DFT results

Calculations on CaMgF4 (space group Cmc21) with r²SCAN yield a ⟨V_Bader⟩(Ca) of 12.2 Å^3, a ⟨V_Bader⟩(Mg) of 4.3 Å^3 and a ⟨V_Bader⟩(F) of 14.3 Å^3.

Calculations on CsRbGd2S4 (space group P-6m2) with r2SCAN+rVV10 yield a ⟨V_Bader⟩(Cs) of 35.2 Å^3, a ⟨V_Bader⟩(Rb) of 27.5 Å^3, a ⟨V_Bader⟩(Gd) of 16.9 Å^3 and a ⟨V_Bader⟩(S) of 32.6 Å^3.

Calculations on Mo2P3 (space group C2/m, no. 12) with r²SCAN yield a ⟨V_Bader⟩(Mo) of 13.3 Å^3 and a ⟨V_Bader⟩(P) of 17.0 Å^3.

With r²SCAN, we obtain for T2-B2Nb5Si a ⟨V_Bader⟩(Nb) of 14.5 Å^3, a ⟨V_Bader⟩(Si) of 18.4 Å^3 and a ⟨V_Bader⟩(B) of 11.2 Å^3.

Calculations on Al3La2Zn2 (space group C2/m, no. 12) with r²SCAN yield a ⟨V_Bader⟩(La) of 24.0 Å^3, a ⟨V_Bader⟩(Zn) of 22.8 Å^3 and a ⟨V_Bader⟩(Al) of 20.1 Å^3.

Calculations on TaNiAs2 (space group Pnma) with r²SCAN yield a ⟨V_Bader⟩(Ta) of 13.8 Å^3, a ⟨V_Bader⟩(Ni) of 11.5 Å^3 and a ⟨V_Bader⟩(As) of 18.1 Å^3.

With r²SCAN, we obtain for Sr2YBiO6 (space group Pn-3) a ⟨V_Bader⟩(Sr) of 17.5 Å^3, a ⟨V_Bader⟩(Y) of 11.9 Å^3, a ⟨V_Bader⟩(Bi) of 12.1 Å^3 and a ⟨V_Bader⟩(O) of 15.2 Å^3.

With r2SCAN+rVV10, we obtain for La6PtS3Se2 (space group C2/m, no. 12) a ⟨V_Bader⟩(La) of 22.7 Å^3, a ⟨V_Bader⟩(Pt) of 34.7 Å^3, a ⟨V_Bader⟩(Se) of 32.0 Å^3 and a ⟨V_Bader⟩(S) of 28.5 Å^3.

Calculations on MoNbO4 (space group Cmmm, no. 65) with r2SCAN+U yield a ⟨V_Bader⟩(Nb) of 9.1 Å^3, a ⟨V_Bader⟩(Mo) of 12.2 Å^3 and a ⟨V_Bader⟩(O) of 12.6 Å^3.

With r²SCAN, we obtain for CsNaZn3O4 (space group Cm) a ⟨V_Bader⟩(Cs) of 27.7 Å^3, a ⟨V_Bader⟩(Na) of 8.2 Å^3, a ⟨V_Bader⟩(Zn) of 11.2 Å^3 and a ⟨V_Bader⟩(O) of 14.5 Å^3.

Calculations on Ca2O6PdSn (space group P21/c, no. 14) with r²SCAN yield a ⟨V_Bader⟩(Ca) of 11.3 Å^3, a ⟨V_Bader⟩(Pd) of 10.9 Å^3, a ⟨V_Bader⟩(Sn) of 9.7 Å^3 and a ⟨V_Bader⟩(O) of 12.6 Å^3.

Calculations on AgBa2Rh3Sn4 (space group P-4m2, no. 115) with r²SCAN yield a ⟨V_Bader⟩(Ba) of 25.7 Å^3, a ⟨V_Bader⟩(Rh) of 24.3 Å^3, a ⟨V_Bader⟩(Ag) of 22.0 Å^3 and a ⟨V_Bader⟩(Sn) of 23.7 Å^3.

Calculations on Au6Mg5Sn (space group Cmmm, no. 65) with r²SCAN yield a ⟨V_Bader⟩(Mg) of 5.7 Å^3, a ⟨V_Bader⟩(Au) of 28.0 Å^3 and a ⟨V_Bader⟩(Sn) of 20.2 Å^3.

With r²SCAN, we obtain for Ni5ScZn7 (space group Imm2, no. 44) a ⟨V_Bader⟩(Sc) of 11.3 Å^3, a ⟨V_Bader⟩(Ni) of 12.9 Å^3 and a ⟨V_Bader⟩(Zn) of 13.4 Å^3.

Calculations on Cu4GaGe (space group Imma, no. 74) with r²SCAN yield a ⟨V_Bader⟩(Cu) of 12.1 Å^3, a ⟨V_Bader⟩(Ga) of 13.5 Å^3 and a ⟨V_Bader⟩(Ge) of 15.3 Å^3.

With r²SCAN, we obtain for LaZrZn4 (space group P6/mmm) a ⟨V_Bader⟩(La) of 25.4 Å^3, a ⟨V_Bader⟩(Zr) of 15.7 Å^3 and a ⟨V_Bader⟩(Zn) of 20.0 Å^3.

With r2SCAN+U, we obtain for CuNa2O12P4 (space group C2/c, no. 15) a ⟨V_Bader⟩(Na) of 9.1 Å^3, a ⟨V_Bader⟩(Cu) of 9.6 Å^3, a ⟨V_Bader⟩(P) of 2.9 Å^3 and a ⟨V_Bader⟩(O) of 16.9 Å^3.

Calculations on Ag2Cs3H6Na (space group P-3m1, no. 164) with r²SCAN yield a ⟨V_Bader⟩(Cs) of 40.7 Å^3, a ⟨V_Bader⟩(Na) of 11.3 Å^3, a ⟨V_Bader⟩(Ag) of 31.6 Å^3 and a ⟨V_Bader⟩(H) of 14.0 Å^3.

With r²SCAN, we obtain for zinc bichromate (space group P21, no. 4) a ⟨V_Bader⟩(Zn) of 10.8 Å^3, a ⟨V_Bader⟩(Cr) of 7.4 Å^3 and a ⟨V_Bader⟩(O) of 17.9 Å^3.

Calculations on Cu3O12Pt4Y (space group Im-3, no. 204) with r2SCAN+U yield a ⟨V_Bader⟩(Y) of 12.0 Å^3, a ⟨V_Bader⟩(Cu) of 10.3 Å^3, a ⟨V_Bader⟩(Pt) of 12.5 Å^3 and a ⟨V_Bader⟩(O) of 10.2 Å^3.

Calculations on AlPd2Pt8 (space group Immm, no. 71) with r²SCAN yield a ⟨V_Bader⟩(Pd) of 15.4 Å^3, a ⟨V_Bader⟩(Pt) of 17.3 Å^3 and a ⟨V_Bader⟩(Al) of 4.6 Å^3.

Calculations on ZrTa2Mn3 (space group P4/mmm) with r²SCAN yield a ⟨V_Bader⟩(Zr) of 13.8 Å^3, a ⟨V_Bader⟩(Ta) of 14.9 Å^3 and a ⟨V_Bader⟩(Mn) of 14.9 Å^3.

With r2SCAN+U, we obtain for BaCoTeO5 (space group C2/c) a ⟨V_Bader⟩(Ba) of 23.3 Å^3, a ⟨V_Bader⟩(Co) of 11.9 Å^3, a ⟨V_Bader⟩(Te) of 8.5 Å^3 and a ⟨V_Bader⟩(O) of 14.4 Å^3.

With r²SCAN, we obtain for Hf3Zr3CuSb2 (space group P-62m) a ⟨V_Bader⟩(Hf) of 18.4 Å^3, a ⟨V_Bader⟩(Zr) of 17.8 Å^3, a ⟨V_Bader⟩(Cu) of 21.2 Å^3 and a ⟨V_Bader⟩(Sb) of 30.4 Å^3.